Crystal & Space group & Theory & Wavelength of the reflectance dip [nm] & Reflectivity at the dip [%] \\
\hline
Mg$_8$AgAu$_2$ & Immm & r2SCAN & 650 & 65 \\
La6SbSe2S3 & C2/m & r²SCAN+rVV10 & 600 & 16 \\
Hf$_7$B$_6$CN$_2$ & Cmmm & r2SCAN & 580 & 47 \\
Sr$_2$MgIn$_2$ & C2/m & r2SCAN & 460 & 47 \\
K$_5$Pb$_2$S$_5$ & C2/m & r²SCAN+rVV10 & 740 & 11 \\
Sc$_4$RuGa$_3$ & Pmm2 & r2SCAN & 470 & 44 \\
SrCuBiAs & P4/nmm & r²SCAN+rVV10 & 470 & 21 \\
Cu10Si3 & P63/m & r2SCAN & 420 & 50 \\
Sc$_5$MgPt$_6$ & Immm & r2SCAN & 410 & 21 \\
Y$_2$Pt$_4$InSn$_3$ & P-4m2 & r2SCAN & 440 & 37 \\
Ca3N4 & C2/m & r2SCAN & 530 & 33 \\
ZrAlB4 & P6/mmm & r2SCAN & 450 & 40 \\